With r2SCAN, we obtain for SnAl2La2 (P4/mbm) a formation energy per atom of -0.6 eV atom⁻¹.